First-principles data

| Compound | Symmetry | Case | Method | Remark | Result |
|---|---|---|---|---|---|
| matlockite-type BaFCl | - | - | DFT (PBE) | - | hole mass (harmonic mean over directions) 1.767 m_e; highest zone-centre vibration of the computed cell 275.7 cm⁻¹ |
| HfSn2S5Se | #8 | - | DFT (LDA) | doubtful: the gap is so narrow that the bands may be inverted | hole mass (harmonic mean over directions) 0.389 m_e |
| zinc indium gallium telluride ZnInGaTe4 | #82 | - | DFT (PBE) | - | hole mass (harmonic mean over directions) 0.210 m_e |
| Hf3S5Se | Cm | - | r2SCAN+D3(BJ) | - | hole mass (harmonic mean over directions) 0.473 m_e |
| magnesium zinc chloride MgZnCl4 | #7 | - | LAK | doubtful | hole mass (harmonic mean over directions) 1.666 m_e |
| Ba2SrHf2TiO9 | Cmmm | - | DFT (PBEsol) | doubtful | hole mass (harmonic mean over directions) 1.429 m_e |
| tin oxide SnO | #31 | 2D sheet, number of layers: 2 | DFT (LDA) | doubtful | hole mass (harmonic mean over directions) 3.140 m_e |
| barium strontium calcium fluoride BaSrCa4F12 | #12 | - | PBE+D3(BJ) | doubtful | hole mass (harmonic mean over directions) 2.548 m_e |
| Be3ZnS2Te2 | #160 | - | DFT (PBEsol) | - | hole mass (harmonic mean over directions) 0.344 m_e |
| α-HgI2 | #137 | 2D sheet, number of layers: 3 | r2SCAN+D3(BJ) | - | hole mass (harmonic mean over directions) 0.601 m_e |
| sodium lithium oxide Na5Li3O4 | #215 | - | PBEsol+D3(BJ) | doubtful | hole mass (harmonic mean over directions) 1.552 m_e |
| magnesium cadmium zinc telluride MgCd2ZnTe4 | #82 | - | DFT (LDA) | - | hole mass (harmonic mean over directions) 0.215 m_e; shear modulus (Hill average) 16.67 GPa; Young's modulus (Hill average) 44.70 GPa; elastic constant C11 60.24 GPa; elastic constant C12 39.94 GPa; elastic constant C13 39.86 GPa |
| CsKAgSbCl6 | #216 | - | DFT (PBE) | - | hole mass (harmonic mean over directions) 0.420 m_e; highest zone-centre vibration of the computed cell 258.3 cm⁻¹ |
| potassium strontium calcium phosphide K5SrCaP3 | #119 | - | DFT (PBE) | - | hole mass (harmonic mean over directions) 0.636 m_e; shear modulus (Hill average) 12.63 GPa; Young's modulus (Hill average) 31.55 GPa; highest zone-centre vibration of the computed cell 220.4 cm⁻¹; Poisson's ratio (Hill average) 0.249; longitudinal speed of sound in a polycrystal 4.262 km/s |
| Sn3S2Te2Se2 | - | 2D sheet | DFT (PBEsol) | - | hole mass (harmonic mean over directions) 0.422 m_e |
| Ca8Bi3SbO2 | #38 | - | DFT (LDA) | - | hole mass (harmonic mean over directions) 0.194 m_e; energy of mixing from Ca4Sb2O and Ca4Bi2O in the I4/mmm structure 0.509 meV/atom |